Simulation summary

With r2SCAN+rVV10, we obtain for a surface Ru atom (bonded to 6 Al and 4 Ru, and to 2 Cl of the adsorbate; 0.2 Å above the adsorbate-free surface's top heavy atom) beside reacted SnCl4 (split into Cl2Sn (on Ru) and 2 × Cl (on Al and Ru)) on bare RuAl(110) surface (coverage 1.00 per nm²) (remark: other products may be lower) a distance from Ru to its nearest bonded Al neighbour of 2.62 angstrom, a longest Ru–Al bond length of 2.69 angstrom, a length of the shortest ruthenium–ruthenium bond of 2.91 angstrom, a length of the longest ruthenium–ruthenium bond of 3.10 angstrom, a distance from Ru to the nearest Cl atom of the adsorbate of 2.48 angstrom and a length of the longest ruthenium–chlorine bond to the adsorbed species of 2.49 angstrom.